When the reaction SiH3(g) + H* → SiH4(g) (abstraction by a radical) at a surface C atom on H-covered 4H-SiC(000-1) (0.98 nm² cell) is calculated with transition-state theory on HSE06-D3(BJ)//r2SCAN+rVV10 with a ωB97M-V cluster correction (remark: r2SCAN+rVV10 missed its lab check on barriers), the log10 of the number of barrier crossings per second per free site from the gas at 1 Torr and 1100 °C is 3.1, the log10 of the number of barrier crossings per second per free site from the gas at 1 Torr and 1350 °C is 3.5 and the log10 of the number of barrier crossings per second per free site from the gas at 1 Torr and 1600 °C is 3.8.

When the gas-phase dissociative electron attachment e⁻ + TiCl(NH2)2 → Ti(NH2)2⁻ + Cl is calculated with CCSD(T)//ωB97X-D3(BJ) (remark: not checked against measurements; spin-contaminated), the thermodynamic threshold energy at 0 K is 4.62 eV.

We ran r2SCAN ΔSCF on r2SCAN+rVV10 geometries on an O atom (in C4H12NOSi; bonded to H and Si; accepting an H bond from O, donating an H bond to O) of the adsorbed product of the step O-SiH2(NEt2)* + N2O → O-SiH(NEt2)(OH)* + N2 (earlier: SiH2(NEt2)2 binds at O-H and loses NEt2 as HNEt2) on α-cristobalite SiO2(101) with 4.9 single silanols per nm² (coverage 0.61 per nm²) (remark: not checked against measurements; the product may have lower forms) and found that its chemical shift ΔEb of the oxygen 1s binding energy relative to oxygen bonded to nitrogen in N₂O vapour is -3.59 eV, its initial-state component of the O 1s binding energy shift with respect to O bound to N in gaseous N₂O is -2.19 eV and its final-state contribution to the O 1s core-level shift relative to O bonded to N in gas-phase N₂O is -1.40 eV.

When cubic Hg₃Tl [Pm3̄m, no. 221] is calculated with r2SCAN + Boltzmann transport with electron-phonon scattering (remark: this method missed its lab check; the phonons aren't converged), the intrinsic (phonon-limited) resistivity ρ at 295 K is 32.4 uOhm cm and the phonon-limited electron mean free path at 295 K, calculated as ρλ divided by the phonon-limited resistivity is 4.41 nm.

When the short-circuited Pt/PbTiO₃/Pt heterostructure (tetragonal P4mm film, all layers (001)-oriented) (17 cation planes thick, ending in PbO, fcc Pt strained to fit the film, abrupt single-domain model, with Ca in place of all the outermost cations at its top interface, at the top electrode) is calculated with TASK on r2SCAN+rVV10 geometries (remark: the same calculation in r2SCAN+rVV10 missed its lab check; carriers spilled into the film in r2SCAN+rVV10, so barriers and fields reflect a pinned band edge, not the interface; includes any change in the interface's bonding), the n-type SBH difference between polarization states (away from minus toward the electrode) is 2.27 eV.

When an O atom (bonded to 3 In; 2.44 Å from the defect) at an O vacancy holding one H (charge +1; as H on metal; the missing O was bonded to 4 In; nearest metals In at 2.2 Å, In at 2.2 Å, In at 2.4 Å, In at 2.6 Å and In at 3.6 Å) in a-In₂O₃ is calculated with DFT (r2SCAN) (remark: such values missed their lab check; a learned potential made the glass; includes a lasting rearrangement of the glass), the nuclear quadrupole coupling constant C_Q of ¹⁷O is 6.11 MHz and the quadrupolar asymmetry parameter ηQ is 0.22.

We ran RPBE//r2SCAN+rVV10 on the etch step *AlF + *N + HF(g) + HF(g) → *AlF-F + *N-H + HF(g) (HF splitting its H-F bond over AlF and N, with a second HF as the proton's relay) on AlN(10-10), with one F on each top Al and one H on each top N (0.93 nm² cell) (remark: not checked against measurements) and found that its pre-reaction coadsorption energy of the two molecules (negative values indicate binding) is -0.32 eV, its E_rxn (non-interacting products minus non-interacting reactants) is 0.69 eV, its reaction energy from separated reactants to adsorbed products is 0.55 eV and its E_des of the gaseous product is 0.14 eV.

We ran r2SCAN-D4//ωB97X-D3(BJ) on the gas-phase dissociation CHCl2Br → CHCl2 + Br (remark: not checked against measurements) and found that its dissociation energy at 0 K is 2.35 eV.

When an O vacancy plus 2 Cl near the a-SiO₂/a-InGaZnO₄ heterointerface, model 2 (distance from interface 1 into the amorphous InGaZnO₄: 1.2 Å) is calculated with hybrid DFT (HSE06) (remark: one site in one model; the defect moves or rebonds away from this site; a nearby site is lower; a lower structure may be missing; includes a wider rearrangement of the stack; not checked against measurements), the passivation energy gain relative to 2 free Cl atoms (positive = bound), for charge +2 both with and without the added atoms is 2.28 eV, the total binding energy with respect to 2 isolated Cl atoms (positive = stable), Fermi level at the a-InGaZnO₄ valence band edge is 2.28 eV, the EB (positive = exothermic binding) from 2 atomic Cl, midgap EF in a-InGaZnO₄ is 2.37 eV and the E_bind(2 Cl) referenced to free atoms, positive for binding, at EF = EC of a-InGaZnO₄ is 4.99 eV.

When the reaction Hf(NMe2)4 → C8H23HfN4* + H* (by C-H scission; Hf(NMe2)4 = tetrakis(dimethylamido)hafnium) on disordered RuO2 layer on Ru(0001), with 3.8 OH per nm² (a model of ruthenium's native oxide) (1.57 nm² cell) is calculated with rev-vdW-DF2//r2SCAN+rVV10 (remark: r2SCAN+rVV10 missed its lab check on barriers; a structure isn't fully relaxed; includes a change of the surface's moments; includes a rearrangement of the surface; its electronic state is in doubt; one patch of a glass that a learned potential made), the reaction barrier from the adsorbed state is 0.98 eV.

We ran rev-vdW-DF2//r2SCAN+rVV10 on atomic oxygen on clean a-Al₂O₃ (0.90 adsorbates per nm²) (remark: not checked against measurements; one small patch, and a learned potential made the glass) and found that its adsorption energy (negative if bound) is -2.59 eV and its E_ads (vs. ½ O₂) is 0.49 eV.

We ran HSE06 on r2SCAN geometries on an O atom (bonded to 1 In and 2 Ga; 3.68 Å from the defect) at an O vacancy (charge +2; the missing O was bonded to 1 In, 1 Ga and 1 Zn; nearest metals In at 2.4 Å, Zn at 2.4 Å, Ga at 3.2 Å, Ga at 3.3 Å and In at 3.4 Å) in amorphous indium gallium zinc oxide with an atomic ratio of In:Ga:Zn = 1:3:2 (remark: such values missed their lab check; a learned potential made the glass; includes a lasting rearrangement of the glass) and found that its nuclear quadrupole coupling constant C_Q of ¹⁷O is 6.15 MHz.

When an isolated neutral Ca–Ba atom pair (ΔE = E_pair − ΣE_atom, lowest electronic state identified) is calculated with scalar-relativistic PBE0 (remark: not checked against measurements), the potential energy of interaction with the atoms 1.3 Å apart is 64.17 eV, the potential energy of interaction with the atoms 1.4 Å apart is 46.30 eV, the potential energy of interaction with the atoms 1.5 Å apart is 33.44 eV, the potential energy of interaction with the atoms 1.6 Å apart is 24.27 eV, the potential energy of interaction with the atoms 1.8 Å apart is 12.81 eV and the potential energy of interaction with the atoms 2 Å apart is 6.785 eV.

When nitrogen adatom on a free-standing trigonal-prismatic (2H) MoSe₂ monolayer is calculated with hybrid DFT (HSE06) (remark: the same atoms are lower as another defect; not checked against measurements), the formation enthalpy of the neutral defect with respect to N₂(g) is 4.75 eV.

We ran hybrid DFT (HSE06) on near-interfacial O_i defect in an a-Al₂O₃/a-InGa₃Zn₂O₈ stack (0.9 Å into the amorphous InGa3Zn2O8 from interface 2, bonded to 1 Al + 1 Ga + 1 O at charge +2, bonded to 1 Ga + 1 In + 1 Zn at charge -2) (remark: one site in one model) and found that its net spin moment, q = 0 is 0.00 μB, its shortest bond length of the O atom, to O, charge state 0 is 1.474 Å and its intrinsic atomic orbital (IAO) partial charge of O in charge state 0 is -0.44 e.

When H interstitial in amorphous In-Ga-Zn-O (In:Ga:Zn = 3:1:1) is calculated with HSE06 (relaxed in HSE06) (remark: a learned potential made the glass; not checked against measurements; some of its traps are shallow in r2SCAN, and may ionise in a larger cell), the standard deviation over sites of the energy difference ΔE (hydroxyl adjacent to two trapped electrons minus hydride) at charge -1 is 0.37 eV.

We ran harmonic transition-state theory on optB88-vdW//rev-vdW-DF2 on dissociation of adsorbed SiH₃Cl into SiH₂Cl* and H* on Si-terminated t-WSi₂(112) (tetragonal) (remark: the same calculation in rev-vdW-DF2 missed its lab check on barriers; the saddle is mainly another motion than the bond's breaking) and found that its log10 of the forward rate constant in s⁻¹ at 200 °C is 8.1, its log10 of the forward rate constant in s⁻¹ at 300 °C is 8.6, its log10 of the forward rate constant in s⁻¹ at 400 °C is 9.0, its log10 of the reverse reaction rate per site in s⁻¹ at unit coverages and 300 °C is -0.7 and its log10 of the fraction of gas-phase collisions with the surface that lead to reaction at 300 °C is -3.2.

When one Pt atom on free-standing monolayer 1T-HfSe2 with two Se vacancies, one in each face and as close as they can be is calculated with rev-vdW-DF2 on r2SCAN+rVV10 geometries (remark: the same calculation in r2SCAN+rVV10 missed its lab check; the empty opening is metastable), the Eb at the lowest-energy site, relative to the free atom (positive = bound) is 7.53 eV and the most favourable site energy, adatom on the perfect sheet taken as zero is -2.83 eV.

When a parallel bilayer of Bi2Se3 on InSe sliding from AbbA BcAbC to AbbA CaBcA stacking (sites lettered from the bottom, anions in capitals, strained to a common lattice) is calculated with rev-vdW-DF2 (remark: not checked against measurements; sensitive to the choice of valence shells), the interlayer binding energy (in AbbA CaBcA stacking) is 17.43 meV/Å², the sliding barrier (out of AbbA CaBcA stacking) is 24.86 meV per unit cell, the sliding barrier per area (out of AbbA CaBcA stacking) is 1.713 meV/Å², the sliding barrier (out of AbbA BcAbC stacking) is 20.76 meV per unit cell and the peak interlayer shear stress (out of AbbA CaBcA stacking) is 358 MPa.

We ran transition-state theory on HSE06-D3(BJ)//r2SCAN+rVV10 on the reaction OH* + Hacac → acac* + H2O (Hacac = acetylacetone (enol)) on a-TiO₂ with a surface OH coverage of 4.1 per nm² (1.46 nm² supercell, gas pressure 10 Pa) (remark: r2SCAN+rVV10 missed its lab check on sticking probabilities; one patch of a glass that a learned potential made; with estimated vibrations) and found that its log10 of the net turnover frequency in s⁻¹ at 150 °C, neglecting competing reactions is 2.8, its log10 of the net turnover frequency in s⁻¹ at 250 °C, neglecting competing reactions is 2.7, its log10 of the net turnover frequency in s⁻¹ at 350 °C, neglecting competing reactions is 2.5 and its log10 of the net turnover frequency in s⁻¹ at 450 °C, neglecting competing reactions is 2.4.

We ran DFT-PBEsol on the close-packed ledge of type A, with a fourfold microfacet, on (111)-oriented surfaces of cubic Cu [Fm3̄m, no. 225] (unreconstructed monatomic step, vicinal (557) surface, terrace width 12.4 Å, averaged over Cu atoms with coordination number 9 (cutoff 3.03 Å)) and found that its displacement u⊥ from the bulk lattice site (normal to the vicinal plane, positive outwards) is -0.05 Å, its mean signed deviation of bond lengths from their bulk values is -0.7 % and its centroid of the occupied d-projected DOS with respect to EF is -2.60 eV.

When an isolated Pt adatom on clean β-Si₃N₄(0001) is calculated with r2SCAN+rVV10 (remark: the surface is metastable, as it has a lower form), the dTS(ad–N), shortest, lowest-barrier hop is 1.94 Å, the height above the topmost atom of the clean surface at the saddle point of the lowest-barrier hop is 1.46 Å, the q_Bader at the saddle point of the easiest hop is -0.15 e and the magnitude of the adatom's Hirshfeld spin moment at the transition state of the lowest-barrier hop is 0.00 μB.

When an O atom (bonded to 1 In and 2 Zn; 3.40 Å from the defect) at an O vacancy holding one H (charge +1; as H on metal; the missing O was bonded to 3 In and 1 Zn; nearest metals In at 2.0 Å, In at 2.3 Å, In at 2.5 Å, Zn at 2.6 Å and Zn at 2.6 Å) in amorphous InZnO_x (In/Zn = 1/1) is calculated with DFT (r2SCAN) (remark: not checked against measurements; a learned potential made the glass; without the cell's charged background, about 0.2 eV higher per unit of positive charge; with the core hole its sign may differ), the O 1s binding energy shift in the initial-state approximation, relative to the O mean in the pristine film is -0.39 eV and the initial-state O 1s core-level shift (CLS) from the same atom's binding energy in the pristine structure is -0.03 eV.

When the transition state of the gas-phase oxygen transfer CoCp(CO) + N2O → CoOCp(CO) + N2 (triplet PES, step 2/2) is calculated with ωB97X-D3(BJ), the magnitude of ν_imag is 561 1/cm, the net Hirshfeld charge on the first reactant moiety is 0.32 e and the total spin population on the atoms of the first reactant is 1.04.

When Al(CH₃)F₂(a) → AlF₂(a) + CH₃(a) at the Al-terminated RuAl(100) surface is calculated with RPBE//rev-vdW-DF2 (remark: this method puts whole depositions too far uphill), the reaction energy with each species adsorbed separately is 0.82 eV.

When CH₃NC(CH₃)(O)NCH₂/Co(0001) is calculated with RPBE//rev-vdW-DF2 (remark: the same calculation in rev-vdW-DF2 missed its lab check), the energy of formation from CH₄(g), NH₃(g), H₂O(g) and H₂(g) is 7.42 eV.

We ran optB88-vdW//rev-vdW-DF2 on the reaction CH3C(CH2)C(CH2)(CH3)O* → CH3C(CH2)(O)C(CH2)CH2* + H* on Ru(10-11) (remark: the same calculation in rev-vdW-DF2 missed its lab check) and found that its intrinsic activation energy of the surface step, from the adsorbed reactant is 0.40 eV.

We ran DFT (r2SCAN) on the Σ9 (114)[1-10] symmetric tilt grain boundary in bcc Mo (pulled along its normal at 0 K with the lateral lattice held, 36-site bicrystal 4.5 Å across at its narrowest with boundaries 14 Å apart, 520 eV cutoff, strain counted from the clean bicrystal's length, tension positive) and found that its normal stress σ at a strain of 0% is 0.1 GPa, its normal stress σ at a strain of 3% is 9.8 GPa, its normal stress σ at a strain of 6% is 17.8 GPa, its normal stress σ at a strain of 9% is 23.8 GPa and its normal stress σ at a strain of 12% is 27.3 GPa.

We ran DFT-PBEsol on the Ti vacancy on Al-terminated L10 TiAl(100) (without reconstruction, thermodynamically most stable termination) (remark: the same calculation in r2SCAN missed its lab check on pure metals' adatoms; its lowest form is Al vacancy plus Al on Ti's site; uses lower magnetic states in which it wasn't relaxed) and found that its migration barrier along [010] is 1.61 eV, its activation energy Q for [010] diffusion, formation plus migration, at exact stoichiometry and 300 °C is 2.71 eV, its migration barrier across [010] is 1.93 eV and its total activation energy of diffusion (E_form + E_mig), direction perpendicular to [010], stoichiometric crystal at 300 °C is 3.03 eV.

We ran r2SCAN+rVV10 on wz-AlN:Mg,Si with 8.33% Mg and 8.33% Si as percentages of all cation sites ((0001) film, -1% epitaxial strain, one Al₄₀Mg₄Si₄N₄₈ SQS supercell) (remark: not checked against measurements) and found that its c-axis longitudinal speed of sound under open-circuit conditions is 11.18 km s⁻¹.

We ran hybrid DFT (HSE06) on N_O in the TiN(001)/m-HfO₂(010)/TiN(001) stack with 3.7 excess O per nm² (2.1 Å from the outermost electrode layer at interface 1, site with 2 Hf + 1 Ti nearest neighbours, areal density 9.4×10¹³ cm⁻²) (remark: one site in one model) and found that its number of electrons donated to the metal gate by the defect, Bader partitioning is -0.27 and its charge state of the N atom by Bader charge partitioning is -1.67 e.

When 3C-SiC (F-43m) with Ga on 0.926% of the C sites (4.5×10²⁰ cm⁻³) (periodic array of neutral dopants, at the undoped r2SCAN lattice, no spin-orbit coupling) is calculated with DFT (r2SCAN) (remark: not checked against measurements), the dopant-induced VB edge shift (host-core reference) is -0.072 eV, the band-unfolding weight of the VBM state is 85 %, the gallium character of the valence band edge is 0.8 %, the valence band edge spin splitting (minority minus majority) is 0.009 eV, the shift of the conduction band minimum on doping, referenced to the host atomic cores is 0.011 eV and the unfolded weight at the conduction band edge Ec is 99 %.